Simulation summary

Q: What does PBEsol give for MgCa$_3$O$_4$ [#221] (remark: doubtful: the cell and its end members may not have kept one structure)?
A: The CaO–MgO mixing energy (Fm-3m endmembers as reference) is 96.01 meV/atom.